1. Nb5Ni (Cmmm), -1% biaxial strain in the (001) plane: MACE-MPA-0 (machine-learned potential) strain energy per atom 2.411 meV atom⁻¹, average in-plane stress (tensile positive) -2.276 GPa
2. MgCdSSe (Pmm2), +1.6% biaxial strain in the (010) plane, other dimensions held: r2SCAN strain energy per atom 4.580 meV atom⁻¹, average in-plane stress (tensile positive) 1.893 GPa
3. Sc3NiCu2 (Cmmm), +3% biaxial strain in the (001) plane, other dimensions held: PET-OMat-S (machine-learned potential) strain energy per atom 17.89 meV atom⁻¹, average in-plane stress (tensile positive) 5.411 GPa
4. RuIn$_3$ intermetallic (P4$_2$/mnm, no. 136), -2.4% biaxial strain parallel to (110): PET-OMat-S (machine-learned potential) strain energy per atom 13.54 meV atom⁻¹, average in-plane stress (tensile positive) -4.045 GPa
5. K2NiF4-type Ca2SiO4 (I4/mmm), +3% biaxial strain in the (100) plane: SOGGA strain energy per atom 17.64 meV atom⁻¹, average in-plane stress (tensile positive) 8.802 GPa
6. rock-salt CdS (Fm-3m), +1% biaxial strain in the (111) plane: TM strain energy per atom 1.294 meV atom⁻¹, average in-plane stress (tensile positive) 1.220 GPa
7. Sr3InO (Pm-3m), +1% biaxial strain in the (001) plane: SevenNet-l3i5 (machine-learned potential) strain energy per atom 1.155 meV atom⁻¹, average in-plane stress (tensile positive) 0.632 GPa
8. ruthenium platinum oxide RuPtO$_4$ (Cmmm, no. 65), -2.4% biaxial strain parallel to (001): HISS strain energy per atom 19.96 meV atom⁻¹, average in-plane stress (tensile positive) -13.30 GPa
9. half-Heusler TiPtGe, uniaxial strain ∥ [110]: -0.75%: mBEEF strain energy per atom 0.473 meV atom⁻¹, longitudinal stress in uniaxial tension (+) or compression (−) -1.212 GPa
10. alpha-Mg$_2$C$_3$, +6.75% [001]/[010] shear strain: r2SCAN strain energy per atom 4.892 meV atom⁻¹, shearing stress 1.863 GPa
11. CaF2-type NiSi$_2$, +4.5% [110]/[001] shear strain: MACE-MPA-0 (machine-learned potential) strain energy per atom 4.791 meV atom⁻¹, shearing stress 2.524 GPa
12. barium technetium hydride Ba$_2$TcH$_7$ (Cm, no. 8), +2.25% [001]/[010] shear strain: r2SCAN strain energy per atom 0.206 meV atom⁻¹, shearing stress 0.204 GPa
13. antifluorite K$_2$Te, uniaxial strain ∥ [001]: +4.5%, transverse dimensions constant: LDA strain energy per atom 5.371 meV atom⁻¹, longitudinal stress in uniaxial tension (+) or compression (−) 1.178 GPa
14. Ga2Al3N5 (R3m), -2.4% biaxial strain in the (0001) plane: PBEsol strain energy per atom 19.57 meV atom⁻¹, average in-plane stress (tensile positive) -12.36 GPa
15. shcherbinaite (V$_2$O$_5$), uniaxial strain ∥ [010]: +4.5%: MACE-MPA-0 (machine-learned potential) (remark: doubtful: it relaxed to a cell whose proportions differ from the given one's by over 8%) strain energy per atom 7.995 meV atom⁻¹, longitudinal stress in uniaxial tension (+) or compression (−) 4.001 GPa
16. ZrHf$_2$SSe$_5$ (P3m1, no. 156), uniaxial strain ∥ [11$\bar{2}$0]: -0.5%: r2SCAN+rVV10 strain energy per atom 0.236 meV atom⁻¹, longitudinal stress in uniaxial tension (+) or compression (−) -0.609 GPa